DFT results

| formula | symmetry | case | method | remark | result |
|---|---|---|---|---|---|
| Pb3O4 | P42/mbc | Mn substituting for Pb (3-fold site), 1 in 12 | PBEsol | doubtful: the moment doesn't fit the electron count, so bands are partly filled on this k-mesh | total spin magnetic moment of the cell 3.167 μ_B; largest local spin magnetic moment μ_spin 2.846 μ_B |
| TlGaF6 | R-3 | neutral fluorine vacancy (V(F)), supercell size: 32 atoms | r2SCAN | - | total spin magnetic moment of the cell 1 μ_B; largest local spin magnetic moment μ_spin 0.274 μ_B |
| chalcopyrite CuInTe2 | - | substitutional manganese on the copper site (Mn(Cu)), 1 of 10 replaced | PBEsol+SOC | doubtful: the moment doesn't fit the electron count, so bands are partly filled on this k-mesh | total spin magnetic moment of the cell 4.761 μ_B; largest local spin magnetic moment μ_spin 4.089 μ_B; largest magnitude of the atomic orbital moment μL 0.031 μ_B |
| K2CuNiF6 | I4/mmm | substitutional barium on the potassium site (Ba(K)), 1 of 6 replaced | SCAN+rVV10 | - | total spin magnetic moment of the cell 8 μ_B; largest local spin magnetic moment μ_spin 1.746 μ_B |
| double perovskite MgLa2GeO6 | - | substitutional copper on the germanium site (Cu(Ge)), 1 of 4 replaced | PBEsol | - | total spin magnetic moment of the cell 1 μ_B; largest local spin magnetic moment μ_spin 0.460 μ_B |
| In5AlNP5 | Cm | neutral In vacancy (site 1 of 5), 24-atom cell | LDA | doubtful: the moment doesn't fit the electron count, so bands are partly filled on this k-mesh | total spin magnetic moment of the cell 1.915 μ_B; largest local spin magnetic moment μ_spin 0.477 μ_B |
| chalcopyrite ZnGeAs2 | I-42d | substitutional chromium on the germanium site (Cr(Ge)), 1 of 8 replaced | r2SCAN | - | total spin magnetic moment of the cell 2 μ_B; largest local spin magnetic moment μ_spin 2.646 μ_B |
| BaMgAsF | P4/nmm | Si substituting for As, 1 in 8 | AM05 | doubtful | total spin magnetic moment of the cell 0.332 μ_B; largest local spin magnetic moment μ_spin 0.054 μ_B |